First-principles data

Formula & Symmetry & Functional & E_form [eV per atom] \\
\hline
Hf2Mo & I4/mmm, tetragonal & DFT-PBEsol & 0.0 \\
YAl2Si2 & C2/m & DFT-r2SCAN & -0.3 \\